Task: estimate the DD-PBE0 on HSE06 geometries result for Cu in an interstitial position neighboring Zn at the Al position in corundum (alumina) (charge +1, spin 1/2, about C1 symmetry).
Answer: net spin on all the Al atoms 0.00 electrons, net spin on all the Cu atoms 0.74 electrons, net spin on all the O atoms 0.26 electrons and net spin on all the Zn atoms 0.00 electrons

Task: estimate the TASK on r2SCAN geometries result for Bi-doped Si3Ge (P-4m2, 0.521% of Si sites substituted, 1.9×10²⁰ cm⁻³) (ordered alloy, periodic array of neutral dopants, site beside 2 Si and 2 Ge, at the undoped r2SCAN lattice, site symmetry mm2, no spin-orbit coupling) (remark: the same calculation in HSE06 missed its lab check; another form is close in energy, and other methods may prefer it).
Answer: optical effective mass (undoped host with as many electrons in rigid bands) 0.446 m_e and unscreened plasma energy (undoped host with as many electrons in rigid bands) 0.763 eV

Task: estimate the r2SCAN-D4/SMD//B3LYP-D4 result for the Si-N bond-breaking reaction in wet etching of silicon nitride (modeled as a Si(OH)2F-NHSiH3 cluster) by aqueous HF2⁻ with NH4⁺ (3 further explicit waters, etchant at 1 mol/L, its parts already together, associative path) (remark: this method missed its lab check).
Answer: Gibbs energy of the reactant complex relative to the separated reactants (25 °C) 5.3 kJ/mol, Gibbs energy of the first transition state relative to the separated reactants (Si-F forms, 25 °C) 31.4 kJ/mol, Gibbs energy of the first intermediate relative to the separated reactants (adduct, 25 °C) 3.9 kJ/mol, Gibbs energy of the second transition state relative to the separated reactants (H transfer, 25 °C) 8.8 kJ/mol, Gibbs energy of the second intermediate relative to the separated reactants (adduct, 25 °C) -11.3 kJ/mol and Gibbs energy of the third transition state relative to the separated reactants (Si-N breaks, 25 °C) -6.0 kJ/mol

Task: estimate the DFT-r2SCAN result for H in an interstitial position neighboring Y at the Ge position in quartz-type germanium dioxide (charge 0, C1 symmetry, local vibrational mode: the 4th highest of 4, mostly of atoms other than the defect's H, in a phonon gap) (remark: its lab check passed, but had no case like this).
Answer: isotope shift of the harmonic wavenumber (D in place of the defect's H) -9.1 cm-1, harmonic H/D wavenumber ratio (D in place of the defect's H) 1.025 and isotope shift of the harmonic wavenumber (¹⁸O in place of ¹⁶O at an O 0.98 Å from the defect's H) -14.4 cm-1

Task: estimate the LAK on r2SCAN geometries result for an O vacancy holding one H (charge 0; with one electron trapped on metals) in amorphous InGaZnO4 of low density (4.75 g/cm³) (remark: not checked against measurements; a learned potential made the glass; such forms are almost never the stable ones; some sites may ionize in a larger cell; some sites have a separate and much higher structure than the next lower charge's).
Answer: standard deviation of the whole ESR pattern from In, Ga and H hyperfine splittings (mean over 25 sites) 466.3 mT, standard deviation of the whole ESR pattern from In, Ga and H hyperfine splittings (lowest of 25 sites) 10.3 mT, standard deviation of the whole ESR pattern from In, Ga and H hyperfine splittings (highest of 25 sites) 813.0 mT and scatter (1σ) of the standard deviation of the whole ESR pattern from In, Ga and H hyperfine splittings (over 25 sites) 276.7 mT

Task: estimate the RPBE ΔSCF on r2SCAN+rVV10 geometries result for a C atom (bonded to 3 H and C) of intact adsorbed (1,5-cyclooctadiene)(ethylcyclopentadienyl)iridium on pristine Ir(111) (coverage 0.63 per nm²) (remark: its lab check passed, but had no case like this; partly dissociated, with a bond stretched by over 18%; a charge-transfer final state, so the main line may lie higher).
Answer: core-level C 1s binding energy (from the Fermi level, calibrated to one measured line) 284.70 eV

Q: What does TASK on r2SCAN geometries give for GaSb (F-43m) with Hg replacing 3.12% of the Ga atoms (5.5×10²⁰ cm⁻³) (periodic array of neutral dopants, at the undoped r2SCAN+rVV10 lattice, no spin-orbit coupling) (remark: the same calculation in HSE06 missed its lab check)?
A: The theoretical change in the band gap (undoped host with as many holes in jellium) is 0.001 eV, the rise of the absorption edge (undoped host with as many holes in jellium) is 0.505 eV, the optical effective mass (undoped host with as many holes in jellium) is 0.307 m_e and the unscreened plasma energy (undoped host with as many holes in jellium) is 1.57 eV.

Q: What does rev-vdW-DF2 give for the reaction Sc(Me-amd)Cp2* → Sc(cyclo[CCHCHCHCH])(Me-amd)(Cp)* + H* on Al/Sc-terminated Al3Sc(111) precovered with 6.9 CH3 per nm² (2.03 nm² cell, Me-amd: N,N'-dimethylacetamidinate)?
A: The C-H distance in the transition state (breaking bond) is 1.70 Å, the magnitude of the transition state's imaginary frequency (rigid slab) is 1033 cm-1, the net Bader charge on the adsorbate in the transition state is -0.90 e and the zero-point correction to the forward barrier is -0.21 eV.

Task: estimate the r2SCAN+rVV10//rev-vdW-DF2 result for the reaction Cu(CH3C(O)CHC(CH2)O)(acac)* → Cu(acac)* + CH3C(O)CHC(CH2)O* on Al/Cu-terminated θ-CuAl2(101) (acac: acetylacetonate) (remark: the same calculation in rev-vdW-DF2 missed its lab check; the saddle has no imaginary mode on a rigid slab; further bonds break past the saddle).
Answer: activation barrier from the adsorbed reactant 0.00 eV

Q: What does rev-vdW-DF2 give for the band of the antisymmetric La-O stretch of O bonded to three La and Si (mixed with the skeletal bend at Si bonded to three C and O; skeletal bend at La bonded to six O; one mode per cell) at the reacting site after the step O-H* + SiMe3(NMe2) → O-SiMe3* + HNMe2 on hexagonal La2O3(0001) hydroxylated to 10.0 OH groups per nm² (1.2 nm² cell) (remark: not checked against measurements; one of several forms of this termination; the product may have lower forms; less sure, as it couples to atoms that were held)?
A: The infrared intensity (per cell, field normal to the surface) is 0.0 km/mol.

Task: estimate the r2SCAN ΔSCF on HSE06 geometries result for an O atom (bonded to 2 Ge at 1.73 to 1.79 Å with an angle of 136°; 3.6 Å from the defect's centre; 0.5 Å into the amorphous GeO2 from the interface) at a Ge dangling bond (backed by three Ge) (charge 0; spin moment 1 μB; 1.0 Å into the Ge from the interface) in a stack of GeO2 on Ge(111) (remark: atoms' shifts narrowly missed their lab check; one small model of the interface; the mean of any spin-split line).
Answer: core-level O 1s binding-energy shift (relative to the mean line inside the amorphous GeO2 without the defect) -0.94 eV

Task: estimate the B3LYP-D4/C-PCM result for the third transition state in the aqueous cleavage of the Si-N bond of Si(NH2)3-NHSi(OH)3 (a cluster model of silicon nitride) by HF with H3O⁺ (3 further explicit waters, etchant at 1 mol/L, its parts already together, associative path; at this point: H transfer).
Answer: magnitude of the imaginary frequency 864 cm-1

Task: estimate the CCSD(T)//ωB97X-D3(BJ) result for the gas-phase dissociative ionization e⁻ + Se(OiPr)2 → Se(OiPr) + OiPr⁺ (rearranged) + 2 e⁻ (remark: not checked against measurements).
Answer: thermochemical threshold energy at 0 K 8.27 eV

Task: estimate the ωB97M(2) with measured sublimation enthalpies result for the reaction Ru(hfac)2(CO)2(g) + 8 chd(g) → Ru(s) + 9 C6H6(g) + 6 CO(g) + 12 HF(g) (chd: 1,3-cyclohexadiene, hfac: hexafluoroacetylacetonate) (remark: the same calculation in ωB97M-V missed its lab check).
Answer: reaction enthalpy at 298 K -4.63 eV

Task: estimate the DFT-HSE06 result for W at the Hf position neighboring Sr at the Hf position in monoclinic hafnium oxide (P2_1/c, #14) (charge -2, spin 1, about C1 symmetry, nucleus: O with 2 Hf at 2.04 to 2.09 Å and 1 W at 2.08 Å, 2.08 Å from the atom with the most spin).
Answer: net p spin on the atom (in its PAW sphere) 0.019 electrons

Q: What does LC-ωPBE-D3(BJ)/SMD//B3LYP-D4 give for the reaction of H3O⁺(aq) with the Ta2O5 model cluster TaO(OH)2-OTaO(OH)2 that hydrolyzes the Ta–O bond (6 further explicit waters, etchant at 1 mol/L, hydrolysis) (remark: this method missed its lab check; the change with temperature is unreliable; the metal has fewer neighbors than in many solids, so may react far more easily than its film; the metal may hold too few waters; ωB97M-V's barriers on metals are below measured ones; forms with a further bridge, which can be much lower, were left out)?
A: The log10 of the Eyring rate per bond in s⁻¹ (80 °C, 1 mol/L of etchant) is 3.0 and the log10 of the Eyring rate per bond in s⁻¹ (160 °C, 1 mol/L of etchant) is 4.9.

Q: What does DFT-HSE06 give for O at the N position neighboring O at the N position in h-boron nitride (P6_3/mmc, #194) (at the measured lattice, charge -1, spin 1/2, about C1 symmetry, nucleus: B with 1 O at 1.40 Å and 2 N at 1.46 to 1.50 Å, 2.14 Å from the atom with the most spin)?
A: The quadrupole coupling eQVzz/h of ¹¹B is 3.32 MHz, the field-gradient asymmetry η is 0.09, the net spin on the atom (in its Voronoi cell) is 0.111 electrons, the net s spin on the atom (in its PAW sphere) is 0.003 electrons and the net p spin on the atom (in its PAW sphere) is 0.049 electrons.

Task: estimate the DFT-r2SCAN result for an In atom (bonded to 5 O; 3.64 Å from the defect) at interstitial H (charge +1; as a hydroxyl; nearest metals Ga at 2.2 Å, In at 2.6 Å, In at 2.6 Å, In at 2.7 Å and In at 2.7 Å) in a-In-Ga-O (cation ratio In:Ga = 3:1) (remark: such values missed their lab check, which had only other elements; a learned potential made the glass).
Answer: quadrupole coupling C_Q of ¹¹⁵In 137 MHz and field-gradient asymmetry η 0.81

Task: estimate the transition-state theory on rev-vdW-DF2 with r2SCAN+rVV10's prefactor result for a Zn monomer on bare AlN(10-10) (remark: the same calculation in r2SCAN+rVV10 missed its lab check on barriers).
Answer: rate per path of hopping in the easiest direction (25 °C) 2.7e+07 s⁻¹, rate per path of hopping in the easiest direction (100 °C) 3.2e+08 s⁻¹, rate per path of hopping in the easiest direction (250 °C) 5.3e+09 s⁻¹ and rate per path of hopping in the easiest direction (400 °C) 2.5e+10 s⁻¹

Q: What does DFT-HSE06 give for Si on the C site neighboring Al at the Si position in 4H-silicon carbide (P6_3mc, #186) (4H polytype, charge 0, spin 1/2, on the quasi-cubic site of C and the quasi-cubic site of Si, about C3v symmetry, nucleus: Si with 4 C at 1.87 to 1.92 Å, 4.73 Å from the atom with the most spin, mean of 3 alike)?
A: The net spin on the atom (in its Voronoi cell) is 0.013 electrons, the net s spin on the atom (in its PAW sphere) is 0.001 electrons, the net p spin on the atom (in its PAW sphere) is 0.006 electrons and the net d spin on the atom (in its PAW sphere) is 0.002 electrons.

Q: What does DFT-r2SCAN give for an O atom (bonded to 2 In and 1 Ga; 3.00 Å from the defect) at interstitial H (charge -1; as H on metal; nearest metals Zn at 1.6 Å, In at 2.3 Å, In at 2.6 Å, Zn at 3.7 Å and Ga at 3.7 Å) in a-In–Ga–Zn–O with cation ratio In:Ga:Zn = 3:1:1 (remark: such values missed their lab check; a learned potential made the glass; usually not the lowest form at this charge; includes a lasting rearrangement of the glass)?
A: The quadrupole coupling C_Q of ¹⁷O is 4.48 MHz and the field-gradient asymmetry η is 0.84.

Task: estimate the DFT-r2SCAN result for B at the Ga position neighboring As at the N position in alpha-gallium nitride (charge +2, C1 symmetry, local vibrational mode: the 8th highest of 8, mostly of atoms other than the defect's B, in a phonon gap).
Answer: share of the mode's kinetic energy (on an N 1.55 Å from the defect's B) 0.37, share of the mode's kinetic energy (on an As 2.16 Å from the defect's B) 0.13, share of the mode's kinetic energy (on a nearby Ga) 0.06, share of the mode's kinetic energy (on the defect's B) 0.06 and share of the mode's kinetic energy (on an N 1.54 Å from the defect's B) 0.02

Q: What does harmonic transition-state theory on optB88-vdW//rev-vdW-DF2 give for the conversion of surface-bound SiC(CH3)(NCH3)2 to Me-amd and atomic silicon adsorbates on cobalt (0001) (Me-amd: N,N'-dimethylacetamidinate) (remark: the same calculation in rev-vdW-DF2 missed its lab check on barriers; no saddle was found on the path)?
A: The log10 of the forward rate constant in s⁻¹ (200 °C) is 13.0, the log10 of the forward rate constant in s⁻¹ (300 °C) is 13.1, the log10 of the forward rate constant in s⁻¹ (400 °C) is 13.1 and the log10 of the backward rate constant in s⁻¹ (300 °C, per site at unit coverages) is 3.6.

Task: estimate the DFT-r2SCAN result for Al on Si's site with added H near the interface of SiO2 on the polar faces of 4H-SiC (5.9 Å into the 4H-SiC from interface 1, the Si face, (0001), of 4H-SiC against SiO2) (remark: one site in one model; not checked against measurements).
Answer: binding energy (positive if bound) relative to interstitial H 7.0 Å into the 4H-SiC (Fermi level at the VBM of 4H-SiC) 0.74 eV, binding energy (positive if bound) relative to interstitial H 7.0 Å into the 4H-SiC (Fermi level at mid-gap of 4H-SiC) 1.03 eV and binding energy (positive if bound) relative to interstitial H 7.0 Å into the 4H-SiC (Fermi level at the CBM of 4H-SiC) -1.39 eV

Q: What does TASK on r2SCAN geometries give for ZnSe (F-43m) with 6.25% of the Zn atoms replaced by Al (1.4×10²¹ cm⁻³) (periodic array of neutral dopants, at the undoped r2SCAN lattice, no spin-orbit coupling) (remark: not checked against measurements)?
A: The shift of the valence band edge on doping (aligned at the host's cores) is -0.133 eV, the spectral weight kept by the valence band edge is 95 %, the share of the valence band edge on Al is 0.2 %, the shift of the conduction band edge on doping (aligned at the host's cores) is -0.133 eV, the spectral weight kept by the conduction band edge is 100 % and the share of the conduction band edge on Al is 2.8 %.

Task: estimate the r2SCAN ΔSCF result for an O atom (neighbours Zn at 1.98 Å (which has 4 O), Zn at 1.98 Å (4 O), Zn at 2.01 Å (4 O), Zn at 2.03 Å (4 O); 2.69 Å from the defect) at an O vacancy (charge +2; the missing O was bonded to 1 Ga and 2 Zn; nearest metals Zn at 1.9 Å, Ga at 2.4 Å, Zn at 2.4 Å, Ga at 2.7 Å and Zn at 2.8 Å) in a-Ga-Zn-O (cation ratio Ga:Zn = 1:1) (remark: not checked against measurements; a learned potential made the glass; without the cell's charged background, about 0.2 eV higher per unit of positive charge).
Answer: core-level O 1s binding-energy shift (relative to its element's mean in the defect-free film) -0.18 eV

Task: estimate the RPBE on r2SCAN geometries result for Zr substituting for Ru in amorphous Ru80P20 (mean over sites) (remark: the same calculation in r2SCAN missed its lab check; a learned potential made the glass; other atoms move most in some hops; some hops end in hardly any well; only 2 sites gave a value; sites were chosen for an easy hop of the host's atom).
Answer: activation energy of the vacancy hop relative to Ru's own (barrier difference less binding) -0.90 eV

Task: estimate the HSE06 ΔSCF result for an O atom (bonded to 2 Si at 1.64 to 1.65 Å with an angle of 141°; 2.0 Å from the defect's centre; at the Si/SiO2 interface at the channel's lower face) at a Si dangling bond (backed by two Si and one O) with added F (charge 0; 0.2 Å into the amorphous SiO2 from the Si/SiO2 interface at the channel's lower face) in a stack of La-doped HfO2/SiO2/Si(001) (remark: atoms' shifts narrowly missed their lab check; one small model of the interface).
Answer: core-level O 1s binding-energy shift (relative to the mean line inside the amorphous SiO2 on the channel's upper face without the defect) -1.08 eV

Task: estimate the rev-vdW-DF2 result for the reaction cyclo[C(CH2CH3)(SiCl)CHCHCHCH]* → cyclo[C(CH2CH3)(Si)CHCHCHCH]* + Cl* on Co/Si-terminated CoSi2(110) (remark: not checked against measurements).
Answer: reaction energy (each species adsorbed separately) 0.07 eV

Task: estimate the rev-vdW-DF2 result for a 5-atom Mn cluster on monolayer MoTe2 (lowest form found, unreacted with the surface) (remark: the same calculation in r2SCAN+rVV10 missed its lab check; rests on an intact structure that is metastable against reacting with the surface; the program warned about an electronic state; a cluster changed between flat and heaped in this method; its magnetic state differs between methods; the flat form isn't level).
Answer: binding energy per atom against free atoms (positive if bound) 1.85 eV

Q: What does LAK on r2SCAN geometries give for an In atom (bonded to 5 O at 2.11 to 2.19 Å) in a-In–Ga–Zn–O with cation ratio In:Ga:Zn = 2:3:1 (defect-free, quenched sample 6) (remark: such values missed their lab check, which had only other elements; a learned potential made the glass)?
A: The quadrupole coupling C_Q of ¹¹⁵In is 312 MHz.

Q: What does CCSD(T) with measured sublimation enthalpies and rev-vdW-DF2's formation energy of the solid give for the reaction Ti(N(CH3)2)3Cp(g) + 13 AlH(CH3)2(g) → Al3Ti(s) + Al(CH3)2Cp(g) + 9 Al(CH3)3(g) + 3 HCN(g) + 19/2 H2(g)?
A: The reaction enthalpy at 298 K is -0.97 eV.